Calculated properties

## Ta3Ru [Fm-3m], (110) face, 6.8 Å thick layer
r2SCAN+SOC results
mean density of states in a window of roughly ±0.2 eV centred on E_F: 0.950 states/eV per atom

## Sc3Pt2In [P4/mmm], (110) surface, 9.3 Å film
DFT-HSE06 results
mean density of states in a window of roughly ±0.2 eV centred on E_F: 0.453 states/eV per atom

## Sn3BiTe4 [R-3m], (10-10) face, 6.6 Å thick layer
DFT-PBEsol results
mean density of states in a window of roughly ±0.2 eV centred on E_F: 0.333 states/eV per atom

## Zr2PtGe, thin (010)-oriented layer, thickness ≈ 8 Å, indices referred to the ordered cell, Pd substituted for the outermost Pt
DFT-HSE06 results
mean density of states in a window of roughly ±0.2 eV centred on E_F: 0.495 states/eV per atom

## Y8IrZn2 [C2/m], (100) face, 8.4 Å thick layer
vdW-DF results
mean density of states in a window of roughly ±0.2 eV centred on E_F: 1.245 states/eV per atom

## ScZn2Ga2 [I4/mmm], (100) face, 7.8 Å thick layer
HISS results
remark: doubtful
mean density of states in a window of roughly ±0.2 eV centred on E_F: 0.361 states/eV per atom

## VWGeSi3 [Amm2], (010) face, 4.5 Å thick layer
DFT-PBEsol results
mean density of states in a window of roughly ±0.2 eV centred on E_F: 0.968 states/eV per atom

## Ti3InN [C2/m], (100) face, 13.3 Å thick layer
DFT-HSE06 results
mean density of states in a window of roughly ±0.2 eV centred on E_F: 0.545 states/eV per atom

## V2MoMn [F-43m], (110) face, 8.3 Å thick layer
DFT-HSE06 results
mean density of states in a window of roughly ±0.2 eV centred on E_F: 0.692 states/eV per atom

## MoNi8 [I4/mmm], (100) surface, 11.2 Å film
DFT-PBEsol results
remark: doubtful: the cells may be in different spin or electronic states, so their differences needn't come from the stated change
mean density of states in a window of roughly ±0.2 eV centred on E_F: 1.667 states/eV per atom

## In2Ga2PSb3 [R-3m], (11-20) face, 7.9 Å thick layer
DFT-r2SCAN results
remark: doubtful
mean density of states in a window of roughly ±0.2 eV centred on E_F: 0.288 states/eV per atom

## CaPtAl [Pbcm], (010) face, 3.8 Å thick layer
DFT-r2SCAN results
mean density of states in a window of roughly ±0.2 eV centred on E_F: 0.563 states/eV per atom

## InTeS2 [R-3m], (11-20) surface, 7.5 Å film
DFT (LDA) results
remark: doubtful: the k-mesh, or the interpolation on it, may be too coarse
mean density of states in a window of roughly ±0.2 eV centred on E_F: 0.320 states/eV per atom

## NpS2 [P4/nmm]
DFT-PBEsol results
mean density of states in a window of roughly ±0.2 eV centred on E_F: 1.877 states/eV per atom
DOS spin polarization near E_F: 83.91 %
largest single-site spin moment (m_max): 3.498 μ_B

## Rh4NiIn5 [P4/mmm]
DFT-r2SCAN results
mean density of states in a window of roughly ±0.2 eV centred on E_F: 0.422 states/eV per atom

## NbMoO4 [I-4m2], (100) face, 4.0 Å thick layer
HSE12s+SOC results
mean density of states in a window of roughly ±0.2 eV centred on E_F: 0.304 states/eV per atom

## ScNi2Ga [Fm-3m], (110) surface, 8.4 Å film
BEEF-vdW results
mean density of states in a window of roughly ±0.2 eV centred on E_F: 0.691 states/eV per atom

## Pd2Au5Ag2, (001) film, about 8 Å thick (on the ordered crystal's own axes), with Cu for the outermost Au
optPBE-vdW results
remark: doubtful
mean density of states in a window of roughly ±0.2 eV centred on E_F: 0.269 states/eV per atom

## V2Ru, thin (0001)-oriented layer, ~13 Å thick ({111} of the parent cubic lattice), outermost V replaced by Ta
vdW-DF3-opt2 results
mean density of states in a window of roughly ±0.2 eV centred on E_F: 0.809 states/eV per atom

## Ba2Pd6AlSb [R-3m], (11-20) face, 10.3 Å thick layer
r2SCAN+SOC results
remark: doubtful: the cell's symmetry or starting geometry may have kept it from a lower structure
mean density of states in a window of roughly ±0.2 eV centred on E_F: 0.473 states/eV per atom

## Ta3NbC [C2/m], (110) surface, 12.5 Å film
DFT-HSE06 results
mean density of states in a window of roughly ±0.2 eV centred on E_F: 0.562 states/eV per atom

## Nb2Te3 [C2/m]
DFT-PBEsol results
mean density of states in a window of roughly ±0.2 eV centred on E_F: 0.632 states/eV per atom

## CuP4 [P21/c], (010) face, 9.7 Å thick layer
HISS results
remark: doubtful
mean density of states in a window of roughly ±0.2 eV centred on E_F: 0.262 states/eV per atom

## Co2Ge3 [C2/c]
DFT-PBEsol results
mean density of states in a window of roughly ±0.2 eV centred on E_F: 0.452 states/eV per atom
Voigt–Reuss–Hill shear modulus: 63.97 GPa
polycrystalline Young's modulus (Hill): 165.5 GPa
isotropic Poisson ratio (VRH): 0.294
speed of sound (longitudinal, polycrystalline): 5.317 km/s
v_t (polycrystal): 2.873 km/s

## HfTiZnGa [I-4m2], (100) surface, 8.2 Å film
DFT-PBEsol results
mean density of states in a window of roughly ±0.2 eV centred on E_F: 1.042 states/eV per atom

## Hf3Co2Cu [P4/mmm], (110) surface, 8.9 Å film
v2-sregTM results
mean density of states in a window of roughly ±0.2 eV centred on E_F: 0.852 states/eV per atom

## WRh2Cu [I4/mmm], (100) face, 5.8 Å thick layer
DFT-HSE06 results
mean density of states in a window of roughly ±0.2 eV centred on E_F: 0.715 states/eV per atom

## CaSc4Ni5 [P4/mmm]
DFT (LDA) results
mean density of states in a window of roughly ±0.2 eV centred on E_F: 0.622 states/eV per atom

## Sc2ZnAl [P4/mmm], (110) face, 9.3 Å thick layer
DFT-r2SCAN results
mean density of states in a window of roughly ±0.2 eV centred on E_F: 0.810 states/eV per atom

## MgPtIn, thin (100)-oriented layer, approximately 14 Å thick, with Al on the outermost In sites
DFT-PBEsol results
mean density of states in a window of roughly ±0.2 eV centred on E_F: 0.265 states/eV per atom

## BaFe2Se4 [I4/m], (100) surface, 7.7 Å film
MVS results
mean density of states in a window of roughly ±0.2 eV centred on E_F: 0.587 states/eV per atom
DOS spin polarization near E_F: 38.23 %
largest single-site spin moment (m_max): 3.389 μ_B

## MnFeAl2 [I-4m2]
DFT-PBEsol results
mean density of states in a window of roughly ±0.2 eV centred on E_F: 0.736 states/eV per atom
mean Fermi velocity ⟨v_F⟩: 3.077 10⁵ m/s
DOS spin polarization near E_F: -40.53 %
largest single-site spin moment (m_max): 2.497 μ_B